Computed values

Calculations on SnGe3Si2N8 (Imm2) (+2% equibiaxial strain in (001), other strain components zero) with HSE06@PBE yield a theoretical minimum direct band gap of 2.999 eV. With DFT-LDA, we obtain for Sc2AlN3 (I4/mmm) (remark: doubtful: the gap is so narrow that the bands may be crossed or inverted) a theoretical minimum direct band gap of 0.205 eV. With HSE, we obtain for TaNb2VO10 (Pm) a theoretical minimum direct band gap of 3.324 eV. As measured, MgO (Fm-3m) has a band gap of 7.5 eV (rocksalt, approximate value). With GW (G0W0 from PBE), we obtain for rocksalt MgO a theoretical minimum direct band gap of 6.899 eV. Calculations on Ti2N2ClBr (Pmm2) (+0.75% equibiaxial strain in (001)) with PBE+D3(BJ) yield a theoretical minimum direct band gap of 0.554 eV. Calculations on ZnIn2HfO6 (R-3) with HSE06@PBE yield a theoretical minimum direct band gap of 3.774 eV. Measurements on Al0.40Ga0.60As (alloy, F-43m) find a band gap of 1.92 eV (film, 296 K, band-edge photoluminescence peak energy, composition by AES). Calculations on Ga3Al2As5 (R3m) with PBE0 yield a theoretical minimum direct band gap of 2.012 eV. With PBEsol+D3, we obtain for In2GaAlAs4 (R3m) (-0.75% axial strain in the [0001] direction) (remark: doubtful: the gap is so narrow that the bands may be crossed or inverted) a theoretical minimum direct band gap of 0.079 eV. Calculations on Pb2HfTiO6 (P4/mmm) with GW (G0W0 from PBE) yield a theoretical minimum direct band gap of 2.817 eV. When GaP (F-43m) is measured, the smallest direct gap is 2.77 eV (E0 transition). Calculations on zinc-blende GaP (F-43m) with PBE+rVV10L yield a theoretical minimum direct band gap of 1.653 eV. With GW (G0W0 from PBE), we obtain for ScInGa2N4 (Pm) (+4.5% axial strain in the [100] direction) a theoretical minimum direct band gap of 1.931 eV. With PBE0, we obtain for Al2NP (P3m1) (under 5 GPa pressure) a theoretical minimum direct band gap of 1.234 eV. Experimentally, SnO2 (P42/mnm) has a band gap of 3.5 eV (approximate). With GGA-PBEsol, we obtain for SnO2 (P3221) a theoretical minimum direct band gap of 1.819 eV. Calculations on GeSi2 (P3m1) (-1% axial strain in the [0001] direction) with GFN1-xTB (tight binding) yield a theoretical minimum direct band gap of 1.032 eV. With rev-vdW-DF2, we obtain for PbSb2O6 (P-31m) (+2.4% biaxial strain in the (10-10) plane) a theoretical minimum direct band gap of 1.994 eV. Calculations on Mo2SSe3 (P3m1) with GW (G0W0 from LDA) (remark: doubtful) yield a theoretical minimum direct band gap of 1.549 eV.